Simulation summary

- ordered BeSe₀.₅S₀.₅ [#122], P_S center: r2SCAN, against HSE06's band edges P acceptor level above the valence band maximum 1.18 eV, ionisation energy of the defect's deepest level with respect to the closer band edge 1.18 eV
- ZnBeTe2 [I-42d], P on Te's site: a hydrogen-like model (on r2SCAN's band mass) (remark: a hydrogen-like estimate) P acceptor level above the valence band maximum 0.09 eV, ionisation energy of the defect's deepest level with respect to the closer band edge 0.09 eV